DFT results

* hydroxylated m-HfO₂(1̄11) with terminal and bridging OH coverages of 2.3 and 2.3 nm⁻², Hf atom (bonded to 4 I, and to O of the surface) of intact adsorbed HfI4, coverage 0.76 per nm²: r2SCAN on r2SCAN+rVV10 geometries (remark: at best metastable, as a reacted form is lower; a bond of the surface opens) initial-state Bader charge of Hf (no core hole) 2.17 e, Bader charge on Hf in the core-hole state, including the charge of the hole 2.00 e, extra electrons in the adsorbate's Bader volumes with the core hole relative to the ground state (overestimate of charge transfer) 0.32